Simulation summary

Within r²SCAN+D3(BJ), a neutral Pt monovacancy in trigonal Hf3PtSe8 (P-3m1, No. 164) (48-atom supercell) is found to have a mean outward shift of the defect site's first shell of neighbours of -0.186 Å and a largest shift of a host atom of 0.353 Å.
Within DFT-r2SCAN, the (100) facet of orthorhombic Ba6Mg5Ag (Cmmm, No. 65) (film thickness 9.0 Å) is found to have a surface energy of 0.45 J/m².
trigonal V3WAl2C2 (P3m1, No. 156) was studied in DFT-r2SCAN, where its volume equals 12.2 Å³ per atom.
orthorhombic FeCo4Pt5 (Pmmm, No. 47) was studied in EAM (force field), where its shear modulus (Hill average) equals 64.56 GPa, its Young's modulus (Hill average) equals 177.2 GPa, its Poisson's ratio (Hill average) equals 0.372, its longitudinal speed of sound in a polycrystal equals 4.407 km/s, its transverse speed of sound in a polycrystal equals 1.987 km/s and its elastic Debye temperature equals 284.7 K.
Neutral antisite Se on the S sublattice (site 2 of 2) in trigonal Hf4S2Se5Te (P3m1, No. 156) (48-atom host supercell, chemical potentials taken from the elemental phases) was studied in HSE06+D3(BJ) (remark: doubtful: it includes the strain energy of another functional's geometry), where its formation energy equals 0.46 eV.
A substitutional Fe impurity at the Ir site in post-perovskite CaIrO3 (1/6 substitution) was studied in DFT-r2SCAN, where its substitution energy equals -1.90 eV.
Within r²SCAN+rVV10, the (100) facet of orthorhombic HfNiGe (Pnma, No. 62) (film thickness 12.9 Å) is found to have a work function of 4.71 eV.
Within DFT-HSE06, Zr substituting for Sr in tetragonal SrHfO3 (I4/mcm) (1 in 8) (remark: doubtful: it includes the strain energy of another functional's geometry) is found to have a substitution energy of 4.30 eV.
The (110) facet of cubic RbKCl2 (Fm-3m, No. 225) (film thickness 10.8 Å) was studied in PBEsol+D3, where its ionization energy equals 5.36 eV.
Within DFT-HSE06, the (110) facet of tetragonal Ga2GeTe (I-42d, No. 122) (film thickness 12.6 Å) is found to have a surface energy of 0.56 J/m².
Within r²SCAN+SOC, the (11-20) facet of hexagonal ScNbN2 (P63/mmc, No. 194) (film thickness 7.6 Å) is found to have a work function of 3.25 eV.
The (001) facet of orthorhombic LaFeSi2 (Cmcm, No. 63) (film thickness 6.0 Å) was studied in HSE12s, where its computed band gap equals 0.00 eV.